Computed values

With r²SCAN, from the Fermi surface, we obtain for B2 FeCo a mean plasma frequency of 7.20 eV.
Calculations on L10 manganese aluminum with r²SCAN, from the Fermi surface yield a mean plasma frequency of 4.15 eV.
With r²SCAN, from the Fermi surface, we obtain for Ti3Ni12Al (Im-3m) a mean plasma frequency of 2.53 eV.
With r²SCAN, from the Fermi surface, we obtain for Ru5GaAl7 (I4mm) a mean plasma frequency of 3.75 eV.
With r²SCAN, from the Fermi surface, we obtain for B2 RhAl (Pm-3m) a mean plasma frequency of 4.98 eV.
With r²SCAN, from the Fermi surface, we obtain for ReIr$_2$ (#62) a mean plasma frequency of 4.97 eV.
Calculations on Os$_2$Al$_3$ (#139) with r²SCAN, from the Fermi surface yield a mean plasma frequency of 4.45 eV.
With r²SCAN, from the Fermi surface, we obtain for Ta$_2$FeOsAl$_2$ (#123) a mean plasma frequency of 4.11 eV.